Computed values

Q: What does GGA-PBE give for V₂Mg₇O₉ (space group #162)?
A: The energy of formation is -2.44 eV/atom.

Task: estimate the HSEsol result for Cs₃SbS₃ (space group #161).
Answer: energy of formation -1.07 eV/atom

Task: estimate the r2SCAN+U result for Cs3VO4 (space group Fmm2) (no spin).
Answer: energy of formation -2.25 eV/atom

Q: What does r²SCAN give for cubic Li3Bi (space group Fm-3m)?
A: The energy of formation is -0.62 eV/atom.
As measured, Li3Bi (Fm-3m) has a formation enthalpy of -234 kJ/mol, or -0.607 eV/atom.

Task: estimate the r²SCAN result for sulvanite Cu3NbSe4 (space group P-43m).
Answer: energy of formation -0.61 eV/atom

Q: What does r²SCAN give for Ga₆Cu₂Co (space group #139)?
A: The energy of formation is -0.10 eV/atom.

Q: What does GGA-PBE give for Eu₂PCl (space group #166)?
A: The energy of formation is -1.73 eV/atom.

Task: estimate the r2SCAN+U result for VRbF₃ (space group #221).
Answer: energy of formation -3.07 eV/atom